DFT results

## P1 Sr1 Te3 [P21/c], substitutional selenium impurity at the phosphorus site, under the most favorable growth conditions for the defect
r2SCAN+rVV10 with HSE06 band edges results
remark: further charges may be stable
formation energy with Fermi level in mid gap: 1.84 eV

## F6 K1 Rb2 Sc1(001) surface [I4/m], KScF4 termination above F and, on the other side, F termination above 2 Rb
r²SCAN results
mean surface energy: 0.46 J/m²
filled surface states above valence top: 1.50 eV
mean tensile surface stress averaged over directions: 0.3 N/m

## Mg1 Se2 Zn1 [Cm], vacancy on the selenium sublattice, Wyckoff position 2a (0.93, 0, 0.32)
r2SCAN+rVV10 with HSE06 band edges results
unpaired electrons (charge +2): 0.00
unpaired electrons (charge 0): 0.00
unpaired electrons (charge -1): 1
unpaired electrons (charge -2): 0.00

## Ti2Ir [I4/mmm], (001) surface, ending in half a plane of Ir over Ti
r²SCAN results
tensile surface stress averaged over directions: 1.8 N/m